DFT results

1. Pb₂Mg₂SSe₃ (P4mm, #99), under 6 GPa: r2SCAN meta-GGA hole effective mass (harmonic mean over directions) 0.344 m0
2. LiNb₃O₈ (P2₁/c, #14): TASK (remark: doubtful) hole effective mass (harmonic mean over directions) 2.436 m0
3. Ga₄PAsSb₂ (I4̄2m, #121): MGGAC hole effective mass (harmonic mean over directions) 0.197 m0
4. BiSbTe3, sheet, +2% uniaxial strain along a shortest lattice vector: GGA-PBEsol hole effective mass (harmonic mean over directions) 0.428 m0, E_strain 2.025 meV atom⁻¹, uniaxial stress (tension positive) 1.076 N/m
5. CaZrSeO6 (P312), +0.8% biaxial strain in the (11-20) plane: GGA-PBEsol (remark: doubtful) hole effective mass (harmonic mean over directions) 5.849 m0
6. W3MoO12 (Pmm2): GGA-PBEsol (remark: doubtful) hole effective mass (harmonic mean over directions) 1.634 m0
7. ordered Mg₀.₂₅Zn₀.₇₅Se (P4̄3m, #215): DFT-LDA hole effective mass (harmonic mean over directions) 0.273 m0, G_Hill 23.60 GPa, Young's modulus (Voigt–Reuss–Hill average) 62.83 GPa, elastic stiffness coefficient c11 82.19 GPa, elastic stiffness coefficient c12 51.82 GPa
8. SnPtS4 (P3m1), -1% biaxial strain in the (0001) plane: r2SCAN+rVV10 hole effective mass (harmonic mean over directions) 1.443 m0, E_strain 2.726 meV atom⁻¹, average in-plane stress (tensile positive) -2.032 GPa